Formula & Symmetry & Theory & Result \\
\hline
KGdCr2O6 & P4/mmm & DFT-PBE & length of lattice vector a 3.866 Å; c lattice constant 7.450 Å; calculated density 5.911 g cm⁻³; mean nearest-neighbor separation 2.045 Å; shortest Cr nearest-neighbour distance 1.828 Å; first-shell Cr bond distance (max.) 1.948 Å \\
Ti₂SrBaSe₆ & P4/mmm, #123 & DFT-PBE & length of lattice vector a 5.056 Å; c lattice constant 10.09 Å; calculated density 5.114 g cm⁻³; mean nearest-neighbor separation 2.729 Å; shortest Ti nearest-neighbour distance 2.508 Å; first-shell Ti bond distance (max.) 2.538 Å \\